First-principles data

Calculations on BaAg2SiSe4 [I-42m] with r²SCAN yield an electron effective mass m* of 0.18 m₀.
With r²SCAN, we obtain for Ca3Zn3BiAs2H3 [R3, #146] an electron effective mass m* of 0.30 m₀.
With GGA-PBEsol, we obtain for MgAl2Se4 [I-4, #82] an electron effective mass m* of 0.23 m₀.
With r²SCAN+D3(BJ)-ATM, we obtain for YScAl2N4 [P4mm, #99] (remark: doubtful) an electron effective mass m* of 0.28 m₀.